Simulation summary

When the (110) surface of ZrW2MoN2 in P4mm (4.3 Å film) is calculated with rev-vdW-DF2 (remark: doubtful), the density of states within about 0.2 eV of the Fermi level is 0.920 states/eV per atom.
When the (010) facet of Pt-Ni compound PtNi3 in C2/m, No. 12 (t_film = 7.8 Å) is calculated with mBEEF, the density of states within about 0.2 eV of the Fermi level is 0.641 states/eV per atom, the spin polarisation near the Fermi level is -50.43 % and the largest spin moment on one atom is 1.066 μB.
We ran PBEsol+SOC on Fe5Ir in Cmmm and found that its density of states within about 0.2 eV of the Fermi level is 0.921 states/eV per atom, its largest spin moment on one atom is 2.478 μB and its largest orbital moment on one atom, in size is 0.091 μB.
When the (10-10) facet of magnesium indium phosphide MgIn2P2 in P6_3/mmc, No. 194 (t_film = 13.6 Å) is calculated with LDA, the density of states within about 0.2 eV of the Fermi level is 0.422 states/eV per atom.
We ran PBEsol on the vanadium palladium carbide V2Pd2C in R-3m, No. 166 and found that its density of states within about 0.2 eV of the Fermi level is 1.003 states/eV per atom, its shear modulus (Hill average) is 83.13 GPa, its Young's modulus (Hill average) is 220.9 GPa, its elastic constant C11 is 325.2 GPa, its elastic constant C12 is 153.3 GPa and its elastic constant C13 is 149.9 GPa.
When the (101) facet of Zr-Ni-Bi compound Zr4NiBi2 in I4/mcm, No. 140 (t_film = 4.6 Å) is calculated with r²SCAN+rVV10, the density of states within about 0.2 eV of the Fermi level is 0.838 states/eV per atom.
When the (110) facet of C49 TiSi2 (t_film = 6.8 Å) is calculated with PBEsol (remark: doubtful), the density of states within about 0.2 eV of the Fermi level is 0.627 states/eV per atom.
When the (10-10) surface of La2Rh3Ge in P63/mmc (4.9 Å film) is calculated with rev-vdW-DF2, the density of states within about 0.2 eV of the Fermi level is 1.038 states/eV per atom.
When the (11-20) facet of Ba-Rh-In compound BaRh2In in R-3m, No. 166 (t_film = 6.9 Å) is calculated with HSE06, the density of states within about 0.2 eV of the Fermi level is 0.418 states/eV per atom.
We ran r²SCAN+SOC on the (001) facet of La-Sn compound LaSn in Cmcm, No. 63 (t_film = 11.0 Å) and found that its density of states within about 0.2 eV of the Fermi level is 0.789 states/eV per atom.
We ran HSE06 on the (110) facet of Mn-Zn-Ga compound Mn5ZnGa4 in P4/mmm, No. 123 (t_film = 7.6 Å) and found that its density of states within about 0.2 eV of the Fermi level is 0.340 states/eV per atom, its spin polarisation near the Fermi level is -9.88 % and its largest spin moment on one atom is 4.315 μB.
We ran r²SCAN+rVV10 on O1 P1 Rh1 Y1 in P4/nmm, No. 129 and found that its density of states within about 0.2 eV of the Fermi level is 0.483 states/eV per atom.
When the (001) facet of zirconium iron silicide ZrFe4Si2 in P4_2/mnm, No. 136 (t_film = 3.7 Å) is calculated with r²SCAN, the density of states within about 0.2 eV of the Fermi level is 0.625 states/eV per atom, the spin polarisation near the Fermi level is -91.32 % and the largest spin moment on one atom is 3.071 μB.
When the (001) surface of SrNiAl2 in Cmcm (10.7 Å film) is calculated with r²SCAN (remark: doubtful), the density of states within about 0.2 eV of the Fermi level is 0.565 states/eV per atom.
We ran TASK on the (001) facet of Pt-Ag compound Pt4Ag in C2/m, No. 12 (t_film = 6.0 Å) and found that its density of states within about 0.2 eV of the Fermi level is 1.283 states/eV per atom.
We ran optB88-vdW on a (110) film of BaZn (about 11 Å thick, with La for the outermost Ba) and found that its density of states within about 0.2 eV of the Fermi level is 0.870 states/eV per atom.